GGA-PBE predicts that monoclinic As5 Ga3 In3 Sb1 (Cm) (uniaxial strain ε = +2.25% along [010]) has a lattice constant a of 14.10 Å, a lattice constant b of 4.363 Å, a lattice constant c of 11.99 Å, a density of 5.207 g/cm³, a mean distance to the nearest neighbour of 2.579 Å and a shortest distance from Sb to its first shell of neighbours of 2.670 Å.

rev-vdW-DF2 predicts that monoclinic Cd2 I3 P3 Si2 (Cm) (external pressure of 1 GPa) has a lattice constant a of 20.90 Å, a lattice constant b of 3.714 Å, a lattice constant c of 6.486 Å, a density of 5.198 g/cm³, a mean distance to the nearest neighbour of 2.588 Å and a shortest distance from Si to its first shell of neighbours of 2.349 Å.

r2SCAN meta-GGA gives SnSi7 (P-43m) a lattice constant a of 5.578 Å, a density of 3.017 g/cm³, a mean distance to the nearest neighbour of 2.399 Å, a shortest distance from Si to its first shell of neighbours of 2.380 Å and a longest distance from Si to its first shell of neighbours of 2.528 Å.

PBE+U gives trigonal Fe2 Hg2 Nb2 O9 (P-3c1) a lattice constant a of 5.262 Å and a lattice constant c of 17.66 Å.

GGA-PBEsol predicts that trigonal ordered Ga0.5In0.25Al0.25P (P3m1) (P3m1 ordering, 20% unlike pairs) has a lattice constant a of 3.915 Å, a lattice constant c of 12.93 Å, a density of 3.921 g/cm³ and a mean distance to the nearest neighbour of 2.381 Å.

PBE+D3(BJ) predicts that trigonal ordered AlTe0.25Se0.25S0.5 (P3m1) has a lattice constant a of 3.725 Å, a lattice constant c of 16.14 Å, a density of 3.242 g/cm³, a mean distance to the nearest neighbour of 2.439 Å, a shortest distance from Al to its first shell of neighbours of 2.362 Å and a longest distance from Al to its first shell of neighbours of 2.595 Å.

GGA-PBE gives orthorhombic ordered YTa0.5Nb0.5O4 (C222) (external pressure of 6 GPa) a lattice constant a of 5.640 Å, a lattice constant b of 10.89 Å, a lattice constant c of 5.640 Å, a density of 5.557 g/cm³, a mean distance to the nearest neighbour of 2.007 Å and a shortest distance from O to its first shell of neighbours of 1.956 Å.

GGA-PBEsol gives orthorhombic Ge2 Ni1 Pd1 (Pmn21) a lattice constant a of 3.484 Å, a lattice constant b of 5.578 Å, a lattice constant c of 5.992 Å, a density of 8.852 g/cm³, a mean distance to the nearest neighbour of 2.406 Å and a shortest distance from Ge to its first shell of neighbours of 2.400 Å.

GGA-PBEsol predicts that a sheet of PbCdBr4 has a lattice constant a of 4.120 Å, a lattice constant b of 7.325 Å, a mean distance to the nearest neighbour of 2.818 Å, a height between the outermost atoms of 3.297 Å, a shortest distance from Br to its first shell of neighbours of 2.769 Å and a longest distance from Br to its first shell of neighbours of 3.015 Å.

In experiments on K2 N6 Ni1 O12 Sr1 (Fm-3), a = 10.51 Å (J2_1 or related cubic structure). r2SCAN meta-GGA gives cubic K2 N6 Ni1 O12 Sr1 (Fm-3) a lattice constant a of 10.43 Å, a density of 2.932 g/cm³, a mean distance to the nearest neighbour of 1.520 Å, a shortest distance from K to its first shell of neighbours of 3.027 Å and a longest distance from K to its first shell of neighbours of 3.027 Å.

GGA-PBEsol predicts that tetragonal Mn2 O1 Se1 (P-4m2) (-1% equibiaxial strain in (001)) has a lattice constant a of 3.614 Å, a lattice constant c of 4.778 Å, a density of 5.450 g/cm³, a mean distance to the nearest neighbour of 2.073 Å, a shortest distance from Se to its first shell of neighbours of 2.468 Å and a longest distance from Se to its first shell of neighbours of 2.468 Å.

In the lab, unstrained Cl1 In1 (red, Cmcm) shows a density of 4.18 g/cm³ (298 K). GGA-PBEsol gives orthorhombic Cl1 In1 (Cmcm) (uniaxial strain ε = +2.4% along [010]) a lattice constant a of 4.228 Å, a lattice constant b of 12.18 Å, a lattice constant c of 4.329 Å, a density of 4.479 g/cm³, a mean distance to the nearest neighbour of 2.848 Å and a shortest distance from In to its first shell of neighbours of 2.848 Å.